Task: estimate the DFT (LDA) result for Ag2 Ir1 Mo2 Pt3 (No. 25) (-3% uniaxial strain along [001]).
Answer: average DOS within approximately ±0.2 eV of the Fermi level 0.910 states/eV per atom

Task: estimate the DFT-PBEsol result for Co4 La3 Lu1 Sn2 (No. 38).
Answer: average DOS within approximately ±0.2 eV of the Fermi level 0.892 states/eV per atom, spin polarisation in the vicinity of the Fermi level -8.89 % and maximum local spin moment 0.525 Bohr magnetons

Task: estimate the DFT (LDA) result for Al1 Au6 La2 (No. 164).
Answer: average DOS within approximately ±0.2 eV of the Fermi level 0.437 states/eV per atom

Q: What does N12 give for T′-La2CuO4 (No. 139)?
A: The average DOS within approximately ±0.2 eV of the Fermi level is 0.139 states/eV per atom.